Computed values

When a freestanding 1.19-nm-thick (0001)-oriented thin film of Co [P6$_3$/mmc] (6 atomic planes, ordered array of 9.6 Cl adatoms per nm² on the upper surface) is calculated with RPBE on rescaled PBEsol geometries (remark: this method missed its lab check on elements' work functions), the WF (avg. of top and bottom faces) is 4.74 eV.
When a 5-atom gold cluster adsorbed on the α-cristobalite SiO$_2$(101) surface bearing 2.4 trimethylsiloxy and 2.4 OH groups per nm² (lowest total energy among the structures sampled, no cluster-surface reaction) is calculated with r2SCAN+rVV10 (remark: this method missed its lab check; may include a change of the surface itself; an atom lies within the surface; the flat form isn't level), the average adatom–adatom binding energy per atom of the cluster, isolated-adatom reference (positive = attractive) is 1.53 eV, the E$_{detach}$ (one atom to an isolated adatom) is 1.45 eV, the excess energy per atom relative to the bulk metal is 1.61 eV, the per-atom atomization energy of the supported cluster, to free atoms and the bare surface is 2.21 eV and the fragmentation energy into adsorbed clusters of 3 and 2 atoms is 1.02 eV.
We ran HSE06 (partly with r2SCAN force constants) + T-matrix on Al on C's site in 4H-SiC [P63mc] (4H polytype, hexagonal (h) C site, charge +3, 2 unpaired electrons, Al relaxed off the site, like an interstitial beside a vacancy) (remark: not checked against measurements; the defect's scattering is probably a little low; a charged defect's resonance can depend on the cell's size; leaves out scattering by the defect's spin or reorientation; from a small supercell, whose images affect the defect strongly) and found that its f$_{res}$,min from the phonon scattering phase shifts, sharp or broad resonance is 5.0 THz.
We ran r2SCAN+rVV10//rev-vdW-DF2 on adsorbed OH on Mo(110) with preadsorbed CO at 12.5 per nm² (supercell area of 1.12 nm²) (remark: the same calculation in rev-vdW-DF2 missed its lab check on clean surfaces) and found that its reaction energy of formation from gaseous H$_2$O and gaseous H$_2$ is -1.42 eV and its change in adsorbate binding energy from the clean surface (positive = weakened, negative = strengthened) is 0.14 eV.